InGaZnO4 (amorphous, quench rate = 270 K/ps), O atom (bonded to 1 In, 1 Ga and 1 Zn; to 2 In, 1 Ga and 1 Zn without the defect; 2.51 Å from the defect) at an O vacancy holding one H (charge -1; as H on metal; the missing O was bonded to 2 In and 2 Ga; nearest metals Ga at 1.8 Å, Ga at 2.3 Å, In at 2.5 Å, Zn at 3.4 Å and In at 3.5 Å) by DFT (r2SCAN) (remark: such values missed their lab check; a learned potential made the glass; the structure isn't a minimum in HSE06; it may ionize in a larger cell; metals trap two of the electrons, and in HSE06 such forms are almost never as stable as charge +1; includes a lasting rearrangement of the glass) -> ¹⁷O quadrupole coupling C_Q (eQV_zz/h) 5.84 MHz, η (EFG) 0.71